Calculated properties

With rev-vdW-DF2//r2SCAN+rVV10, we obtain for the etch step SF6(g) → 3 F (each on 1 Al) + SF3 (on 1 N) (SF6 breaking its S-F bond) on adsorbate-free AlN(10-10) (0.93 nm² cell) (remark: not checked against measurements) an E_ads = E(surface + reactant) − E(surface) − E(reactant) of -0.31 eV and a ΔE (separated reactants → product) of -5.61 eV. With r2SCAN+rVV10, we obtain for the etch step (*O)(*Si)(*SiF)SiF + HF(g) → (*O)(*Si)SiF2 + *SiHF (HF breaking the Si-Si dimer bond; O inserted in one of its back bonds) on F-terminated Si(100)-(2×1) (one F per dimer atom) (1.18 nm² cell) (remark: not checked against measurements) an E_ads = E(surface + reactant) − E(surface) − E(reactant) of -0.47 eV. Calculations on the reaction PH3(g) → PH2* + H* (dissociative adsorption; PH2 goes to the In atom and H to the As atom) at two bonded surface atoms (bare In and bare As) on clean InAs(110) (1.57 nm² cell) with r2SCAN+rVV10 (remark: not checked against measurements) yield an adsorption energy before reaction, E(adsorbed) − E(separated) of -0.70 eV and a reaction energy ΔE, separated reactants → product of -0.47 eV. Calculations on the reaction O-BCl2* + H2O → O-BCl(OH)* + HCl (co-reactant's ligand exchange; following O-H* + BCl3 → O-BCl2* + HCl; the grafted B is bonded to one O of the surface) on hydroxylated α-Al2O3(0001) surface with 15.3 nm⁻² of bridging OH (1.37 nm² cell) with RPBE//r2SCAN+rVV10 (remark: not checked against measurements) yield an E(pre-reaction complex) − E(surface) − E(gas-phase reactant) of -0.26 eV, an energy of the separated products relative to the separated reactants of -0.50 eV, an energy of the separated products relative to the separated reactants for the best site identified of -0.62 eV, an E(adsorbed products before desorption) − E(separated reactants) of -0.58 eV and a volatile by-product desorption energy of 0.07 eV.